PBEsol on HSE06 geometries gives a K substitutional on Al in w-aluminum nitride (charge -1, spin 1/2, about Cs symmetry, nucleus: K with 5 N at 2.29 to 3.10 Å, part of the defect, 2.29 Å from the atom with the most spin) a quadrupole coupling eQVzz/h of ³⁹K of 5.77 MHz and a net spin on the atom (in its Voronoi cell) of 0.052 electrons.